polar orthorhombic ZrO₂ (space group 29) with cation-site Y at 6.25% and compensating O vacancies on 1.56% of the O sublattice, uniform switching through the tetragonal structure, (001) film, ε_biax = +1%, one quasirandom Zr₃₀Y₂O₆₃ cell by r2SCAN (remark: the same calculation in r2SCAN+rVV10 missed its lab check; the tetragonal structure is no minimum here, so the path may pass by others; real films switch at far lower fields) -> intrinsic coercive field for forward switching, from the steepest slope of the energy path 7.2 MV/cm, E_c,int from the path's maximum slope, backward direction 6.1 MV/cm
gaseous CS2, name: carbon disulfide by ωB97M-V without VV10//ωB97X-D3(BJ) -> total dipole moment 0.00 D
Ta [Im3̄m, #229], B atoms randomly occupying interstitial sites, 3.0 for every 100 atomic sites of the perfect crystal by PBEsol -> typical B–B nearest-neighbor distance 4.53 Å, typical separation of B from its nearest Ta neighbour 2.10 Å, typical Ta–Ta nearest-neighbor distance 2.80 Å
gaseous Hf(NMe2)2(OMe), name: bis(dimethylamido)(methoxo)hafnium by ωB97M-V//ωB97X-D3(BJ) -> hafnium 5d content of the orbital vacated by vertical electron removal 58 %, hafnium 6s content of the orbital vacated by vertical electron removal 36 %, rms radius of the orbital vacated by ionization without geometry relaxation 1.8 Å
amorphous In-Ga-Zn oxide (In:Ga:Zn = 4:2:3), In atom (bonded to 5 O; 3.57 Å from the defect) at an O vacancy holding two H (charge +2; as one H on metal and a hydroxyl; the missing O was bonded to 2 In and 2 Ga; nearest metals Ga at 1.8 Å, Ga at 2.2 Å, In at 2.4 Å, In at 2.5 Å and Zn at 3.5 Å) by LAK on r²SCAN geometries (remark: such values missed their lab check, which had only other elements; a learned potential made the glass) -> ¹¹⁵In NQCC (C_Q) -159 MHz
dissociative electron attachment to gas-phase SbHF yielding F⁻ and SbH by PBE0-D3(BJ)//ωB97X-D3(BJ) (remark: not checked against measurements) -> thermodynamic threshold (T = 0 K) 0.88 eV
multilayer WS₂ (N = 4 layers) in AbA/BcB/CaC/AbA registry, stacking listed bottom to top, anions in uppercase by HSE06-D3(BJ) on r²SCAN+rVV10 geometries (remark: not checked against measurements) -> potential step ΔV (upper minus lower vacuum) -145.4 mV, P_2D (out of plane, positive upward) -1.287 pC/m
methylated amorphous SiO2 (a model of SiOCH), with 2.8 Si-CH3 and 1.4 OH per nm², reaction O-H* + Ir(acac)3 → O-Ir(acac)2* + Hacac (Ir(acac)3 = tris(acetylacetonato)iridium) at a full inhibitor layer of (dimethylamino)trimethylsilane (bound by SiMe3(NMe2) + H* → SiC3H9* + C2H7N; 0.7 per nm²), 1.45 nm² cell by r²SCAN+rVV10 (remark: not checked against measurements; one patch of a glass that a learned potential made; the slab may have a lower form) -> apparent activation energy relative to the separated reactants 1.46 eV, reaction energy to the adsorbed products, relative to the separated reactants 0.63 eV, ΔE, separated reactants → separated products 2.38 eV
pair of neutral Ar and Y atoms in vacuum, lowest-lying state found, unrestricted orbitals by scalar-relativistic r²SCAN -> difference between the numbers of majority- and minority-spin electrons at 2 Å 1
amorphous In-Ga-Zn-O (In:Ga:Zn = 2:2:1), O atom (neighbours Ga at 1.86 Å (which has 4 O), Zn at 2.01 Å (4 O), In at 2.11 Å (6 O)), pristine, quenched model 2, 1 eV broadening, energies calibrated against the measured ZnO peak by r²SCAN with half a core hole (remark: not checked against measurements; a learned potential made the glass) -> absolute height of the 1st of 2 peaks in the oxygen K-edge absorption spectrum 1.10 Mb, absolute height of the 2nd of 2 peaks in the oxygen K-edge absorption spectrum 0.95 Mb
gaseous VOF3, name: trifluorooxovanadium by r²SCAN-D4//ωB97X-D3(BJ) (remark: not checked against measurements) -> IE_v 13.49 eV, adiabatic ionization potential 12.67 eV, EA_v 1.32 eV, adiabatic electron affinity 2.25 eV, anion vertical electron detachment energy (VEDE) 2.88 eV
4H-SiC, Cu_Si center, 4H polytype, charge +1, spin 1, on the hexagonal site of Si, about C1 symmetry, nucleus: Si with 4 C at 1.87 to 1.89 Å, 1.87 Å from the atom with the most spin by DD-PBE0 on HSE06 geometries -> N↑ − N↓ in the atom's Voronoi cell 0.009 electrons
amorphous Al2O3 with 7.2 F per nm², reaction SiMe3(NMe2) → SiMe3* + NMe2* (SiMe3(NMe2) = (dimethylamino)trimethylsilane), 1.11 nm² cell by HSE06-D3(BJ)//r²SCAN+rVV10 (remark: not checked against measurements; a product has no bond to the surface, and might desorb; one patch of a glass that a learned potential made; the slab has a lower form) -> reaction energy to the adsorbed products, relative to the separated reactants -0.94 eV
Pca2₁ ZrO₂ with 6.25% Si on the cation sites, ε_xx = ε_yy = +3% referred to the polar phase's (001) plane, this phase's own lowest-energy orientation, one SQS realization, Zr₃₀Si₂O₆₄ by HSE06 on r²SCAN+rVV10 geometries (remark: not checked against measurements; the best-oriented polar phase is strongly distorted) -> computed energy gap (counting any defect levels) 5.56 eV
amorphous-phase Ga₂O₃, O atom (bonded to 3 Ga; 3.47 Å from the defect) at an O vacancy holding one H (charge -1; as H on metal; the missing O was bonded to 3 Ga; nearest metals Ga at 1.6 Å, Ga at 1.6 Å, Ga at 2.1 Å, Ga at 3.3 Å and Ga at 3.4 Å) by LAK on r²SCAN geometries (remark: such values missed their lab check; a learned potential made the glass; metals trap two of the electrons, and in HSE06 such forms are almost never as stable as charge +1) -> nuclear quadrupole coupling constant C_Q of ¹⁷O 5.02 MHz
Pca2₁ Hf₀.₅Zr₀.₅O₂ with 12.5% Te on the cation sites, cell and ions relaxed to zero stress, single Hf₁₄Zr₁₄Te₄O₆₄ SQS cell by HSE06 (remark: not checked against measurements) -> average high-frequency dielectric constant ε_∞ 4.78